monoclinic ScBi3O6 [P2_1/c], (010)-oriented surface, 6.2 Å slab; GGA-PBEsol; surface energy per unit area 0.55 J/m²
orthorhombic ordered SnS0.5Te0.5 [Pmc2_1], (010)-oriented surface, 13.8 Å slab; HSE06 hybrid DFT (remark: doubtful: the cells may differ in a second way, such as a distortion that only some of them made, so their differences needn't come from the stated change); surface energy per unit area 0.23 J/m²
rhombohedral PtAuAg2 [R-3m], (11-20)-oriented surface, 5.6 Å slab; r2SCAN meta-GGA; surface energy per unit area 1.34 J/m²
La2Pt2SbP [P3m1], (11-20) surface, 6.6 Å film; SOGGA (remark: doubtful: it includes the strain energy of another functional's geometry); surface energy per unit area 1.22 J/m²
tetragonal yttrium fluoroselenide (YSeF) [P4/nmm], (100)-oriented surface, 11.5 Å slab; DFT-LDA (remark: doubtful: it includes the strain energy of another functional's geometry); surface energy per unit area 1.25 J/m²
RuRh2Pd [R-3m], (11-20) surface, 8.0 Å film; r2SCAN+SOC; surface energy per unit area 2.49 J/m²
monoclinic AcHO2 [P2_1/m], (010)-oriented surface, 12.2 Å slab; TPSS (remark: doubtful: it includes the strain energy of another functional's geometry); surface energy per unit area 0.64 J/m²
SrCa5O6 [C2/m], (010) surface, 5.1 Å film; GGA-PBEsol; surface energy per unit area 1.82 J/m²
monoclinic BaSr4Ca8 [C2/m], (110)-oriented surface, 5.2 Å slab; HSE06 hybrid DFT (remark: doubtful: it includes the strain energy of another functional's geometry); surface energy per unit area 0.42 J/m²
Y3Ru2Au [P4/mmm], (110) surface, 12.0 Å film; MS0 (remark: doubtful: it includes the strain energy of another functional's geometry); surface energy per unit area 1.50 J/m²
tetragonal LaRhNiGa2 [P4/nmm], (100)-oriented surface, 6.4 Å slab; HSE06 hybrid DFT (remark: doubtful: it includes the strain energy of another functional's geometry); surface energy per unit area 1.38 J/m²
ScSH [P-6m2], (11-20) surface, 6.9 Å film; r2SCAN+D3(BJ)-ATM; surface energy per unit area 1.39 J/m²
tetragonal Hf2MnRh [P4/mmm], (110)-oriented surface, 6.7 Å slab; HSE06 hybrid DFT (remark: doubtful: it includes the strain energy of another functional's geometry); surface energy per unit area 1.81 J/m²
tetragonal YPdBi2 [P4/nmm], (100)-oriented surface, 6.9 Å slab; vdW-DF3-opt2 (remark: doubtful: it includes the strain energy of another functional's geometry); surface energy per unit area 0.91 J/m²
hexagonal W2Fe3Si [P6_3/mmc], (10-10)-oriented surface, 12.2 Å slab; GGA-PBEsol; surface energy per unit area 3.57 J/m²
hexagonal Ti2CuAl3 [P6_3/mmc], (10-10)-oriented surface, 13.3 Å slab; EAM (force field); surface energy per unit area 1.08 J/m²
orthorhombic Sr2Pd2Ga [Immm], (100)-oriented surface, 8.6 Å slab; r2SCAN meta-GGA; surface energy per unit area 0.81 J/m²
cubic neptunium dodecaboride (NpB12) [Fm-3m], (001)-oriented surface, 3.7 Å slab; CHGNet 0.3.0 (machine-learned potential); surface energy per unit area 2.47 J/m²
tetragonal Ti2Pd2In [P4/mbm], (100)-oriented surface, 3.7 Å slab; DFT-LDA (remark: doubtful: it includes the strain energy of another functional's geometry); surface energy per unit area 2.02 J/m²
La2YNi2B2N3 [I4/mmm], (100) surface, 3.6 Å film; DFT-LDA (remark: doubtful: it includes the strain energy of another functional's geometry); surface energy per unit area 1.69 J/m²
hexagonal Ba3AlN3 [P6_3/m], (0001)-oriented surface, 11.1 Å slab; r2SCAN+D3(BJ)-ATM+SOC; surface energy per unit area 0.55 J/m²
In2Ga3AsSb4 [R3m], (11-20) surface, 8.8 Å film; r2SCAN meta-GGA; surface energy per unit area 0.49 J/m²
2H-copper aluminum oxide, (10-10)-oriented surface, 12.3 Å slab; GGA-PBEsol; surface energy per unit area 1.08 J/m²
tetragonal NbSe4 [P4/mcc], (100)-oriented surface, 11.8 Å slab; PET-OMat-S (machine-learned potential); surface energy per unit area 0.10 J/m²
triclinic ordered PbSnS1.5Te0.5 [P-1], (100)-oriented surface, 20.7 Å slab; HISS (remark: doubtful: it includes the strain energy of another functional's geometry); surface energy per unit area 0.23 J/m²
monoclinic LaO2 [C2/m], (010)-oriented surface, 4.1 Å slab; HSE06 hybrid DFT; surface energy per unit area 0.88 J/m²
cubic MgZrPtPd [F-43m], (110)-oriented surface, 13.7 Å slab; r2SCAN+D3(BJ)+SOC (remark: doubtful: it includes the strain energy of another functional's geometry); surface energy per unit area 1.81 J/m²
tetragonal TiNi2Ga [P4/mmm], (110)-oriented surface, 8.5 Å slab; r2SCAN meta-GGA; surface energy per unit area 1.32 J/m²
hexagonal Mg3Y3Cu2Ga [P-62m], (10-10)-oriented surface, 12.9 Å slab; r2SCAN meta-GGA; surface energy per unit area 1.27 J/m²
full-Heusler MnCu2In, (110)-oriented surface, 8.6 Å slab; PET-OMat-S (machine-learned potential); surface energy per unit area 1.08 J/m²
orthorhombic Ta5Rh [Cmmm], (010)-oriented surface, 6.8 Å slab; MS-PBEl (remark: doubtful: it includes the strain energy of another functional's geometry); surface energy per unit area 2.92 J/m²
tetragonal Mg3PtAu2 [P4/mmm], (110)-oriented surface, 4.5 Å slab; HSE06 hybrid DFT (remark: doubtful: it includes the strain energy of another functional's geometry); surface energy per unit area 1.00 J/m²